Simulation summary

At the r²SCAN+rVV10 level, TlSbO$_3$ (space group Fd$\bar{3}$m, cubic) shows a net moment of 0.00 μB per atom.
At the HSE level, Mo$_3$Cr$_2$LiO$_{12}$ (space group P$\bar{1}$, triclinic) shows a theoretical least direct gap of 1.91 eV, a density of 3.77 g/cm³ and an energy above competing phases of 44 meV/atom.
At the r²SCAN+rVV10 level, wurtzite-derived WZn$_3$N$_4$ shows a density of 7.50 g/cm³, an energy above competing phases of -172 meV/atom and a cohesive energy of 4.53 eV/atom.
According to r²SCAN+rVV10, HfBaRb$_2$O$_4$ (space group P2/c, monoclinic) has an energy of formation of -2.75 eV per atom.